rhombohedral perovskite LaAlO3, nearest-neighbor Mg(Al)–Sr(La) pair | HSE (remark: the host may rearrange around Mg_Al–Sr_La(+1); a level of Mg_Al–Sr_La may be missing) | binding energy (positive if they attract) (Mg_Al(+1) + Sr_La(0) → Mg_Al–Sr_La(+1)): 0.44 eV
alpha-quartz SiO2 [P3221, No. 154], nearest-neighbor Al(Si)–C(O) pair | HSE (remark: Al_Si–C_O(0) is lower with its parts further apart) | binding energy (positive if they attract) (Al_Si(-1) + C_O(+1) → Al_Si–C_O(0)): 1.57 eV
cubic diamond (C), nearest-neighbor P(C)–P(C) pair | HSE (remark: P_C–P_C(0) is lower with its parts further apart) | binding energy (positive if they attract) (P_C(0) + P_C(0) → P_C–P_C(0)): -0.01 eV
monoclinic ZrO2 [P21/c, No. 14], nearest-neighbor Si(Zr)–O(i) pair | HSE (remark: some electrons of Si_Zr(-2) may be the host's own) | binding energy (positive if they attract) (Fermi level at the conduction band's bottom): -0.14 eV
α-Al2O3 [R-3c], Cl on O's site next to Hf on Al's site | r²SCAN (remark: the host may rearrange around Cl_O–Hf_Al(-3); some electrons of Cl_O–Hf_Al(-3) may be the host's own; a lower state of Cl_O–Hf_Al(-3) may be missing; the host may rearrange around Cl_O(-1); some electrons of Hf_Al(-2) may be the host's own) | binding energy (positive if they attract) (Cl_O(-1) + Hf_Al(-2) → Cl_O–Hf_Al(-3)): 1.79 eV